When the oxidative addition reaction RhCl3 + CH4 → RhH(CH3)Cl3 in the gas phase is calculated with ωB97X-D3(BJ) (remark: a ground state's spin is unsure; a species has a lower, rearranged form; a species is a high-lying triplet, not what would really form), the reaction entropy ΔSr (298 K, 1 bar) is -120.2 J/(mol K) and the zero-point energy correction to the reaction enthalpy is -0.7 kJ mol⁻¹. When the ligand-exchange pathway from MoBr4 + SiCl4 to MoBr3Cl + SiBrCl3 in the gas phase is calculated with ωB97X-D3(BJ), the reaction entropy ΔSr (298 K, 1 bar) is 26.6 J/(mol K) and the zero-point energy correction to the reaction enthalpy is -0.3 kJ mol⁻¹. We ran ωB97X-D3(BJ) on the gas-phase reaction Hf(N(CH3)2)3Cp + cyclo[NHSiH2NHSiH2] → Hf(NHSiH2NHSiH2(cyclo[CHCHCHCHCH]))(N(CH3)2)3 (second reactant: a molecular model of a silazane ring of two Si; surface modeled: silicon nitride) (remark: the new group bends back onto the metal, which a surface may not allow; a structure keeps a stray imaginary mode) and found that its reaction entropy ΔSr (298 K, 1 bar) is -177.0 J/(mol K) and its zero-point energy correction to the reaction enthalpy is 3.8 kJ mol⁻¹. When the gas-phase addition Mo((CH3)3CN)2Cl2 + H2O → Mo((CH3)3CNH)((CH3)3CN)(OH)Cl2 is calculated with ωB97X-D3(BJ), the reaction entropy ΔSr (298 K, 1 bar) is -155.0 J/(mol K) and the zero-point energy correction to the reaction enthalpy is 12.2 kJ mol⁻¹. We ran ωB97X-D3(BJ) on the gas-phase ligand exchange GeH2Cl2 + BH3 → GeH3Cl + BH2Cl and found that its reaction entropy ΔSr (298 K, 1 bar) is 9.6 J/(mol K) and its zero-point energy correction to the reaction enthalpy is 2.1 kJ mol⁻¹. When the gas-phase ligand exchange SiHCl3 + SiH4 → SiH2Cl2 + SiH3Cl is calculated with ωB97X-D3(BJ), the reaction entropy ΔSr (298 K, 1 bar) is 18.9 J/(mol K) and the zero-point energy correction to the reaction enthalpy is 3.7 kJ mol⁻¹. When the reaction of TaCl5 with PH3 to form Ta(PH2)Cl4 and HCl in the gas phase is calculated with ωB97X-D3(BJ), the reaction entropy ΔSr (298 K, 1 bar) is 5.9 J/(mol K) and the zero-point energy correction to the reaction enthalpy is -1.1 kJ mol⁻¹. We ran ωB97X-D3(BJ) on the gas-phase protolysis SiH2(N(CH3)2)(NH2) + NH3 → SiH(N(CH3)2)(NH2)2 + H2 and found that its reaction entropy ΔSr (298 K, 1 bar) is -36.1 J/(mol K) and its zero-point energy correction to the reaction enthalpy is -14.8 kJ mol⁻¹. We ran ωB97X-D3(BJ) on the reaction of Pt(CH3)2(CO)2 with CH3OH to form Pt(CH3O)(CH3)(CO)2 and CH4 in the gas phase and found that its reaction entropy ΔSr (298 K, 1 bar) is -38.4 J/(mol K) and its zero-point energy correction to the reaction enthalpy is -1.6 kJ mol⁻¹. We ran ωB97X-D3(BJ) on the gas-phase abstraction Rh(EtCp)(chd) + Br → Rh(cyclo[C(CH2CH2)CHCHCHCH])(chd) + HBr (chd: 1,3-cyclohexadiene) and found that its reaction entropy ΔSr (298 K, 1 bar) is 31.4 J/(mol K) and its zero-point energy correction to the reaction enthalpy is -23.7 kJ mol⁻¹. We ran ωB97X-D3(BJ) on the gas-phase reaction SiH2(CH3)2 + SiH4 ⟶ 2 SiH3CH3 and found that its reaction entropy ΔSr (298 K, 1 bar) is 9.1 J/(mol K) and its zero-point energy correction to the reaction enthalpy is 1.8 kJ mol⁻¹. When the gas-phase protolysis Ta(CH3)3Cl2 + PH3 → Ta(CH3)2(PH2)Cl2 + CH4 is calculated with ωB97X-D3(BJ), the reaction entropy ΔSr (298 K, 1 bar) is 1.8 J/(mol K) and the zero-point energy correction to the reaction enthalpy is 7.3 kJ mol⁻¹. We ran ωB97X-D3(BJ) on the gas-phase addition Mo((CH3)3CN)2Cl2 + HI → Mo((CH3)3CNH)((CH3)3CN)Cl2I and found that its reaction entropy ΔSr (298 K, 1 bar) is -155.8 J/(mol K) and its zero-point energy correction to the reaction enthalpy is 19.9 kJ mol⁻¹. We ran ωB97X-D3(BJ) on oxygen atom transfer between Ir(CH2CHCH2)(CO)3 and N2O to give IrO(CH2CHCH2)(CO)3 and N2 in the gas phase (remark: a species has a lower, rearranged form) and found that its reaction entropy ΔSr (298 K, 1 bar) is 20.3 J/(mol K) and its zero-point energy correction to the reaction enthalpy is -9.5 kJ mol⁻¹. When the ligand-exchange pathway from WF6 + Ga(CH3)3 to W(CH3)F5 + Ga(CH3)2F in the gas phase is calculated with ωB97X-D3(BJ), the reaction entropy ΔSr (298 K, 1 bar) is 34.0 J/(mol K) and the zero-point energy correction to the reaction enthalpy is 1.3 kJ mol⁻¹.